Computed values

Formula & Symmetry & System & Functional & Result \\
\hline
wurtzite BeS & - & +1.5% equibiaxial strain in (11-20) & PBEsol on HSE06 bands+SOC & directionally averaged hole mobility at 300 K 182.9 cm2/V·s; average hole mobility in the strained plane at 300 K 95.99 cm2/V·s; hole mobility μh normal to the plane of strain at 300 K 356.8 cm2/V·s \\
orthorhombic ordered Si₀.₅Ge₀.₂₅Sn₀.₂₅ & Fmm2 & P = 3 GPa & PBEsol on HSE06 bands+SOC & directionally averaged hole mobility at 300 K 1151 cm2/V·s \\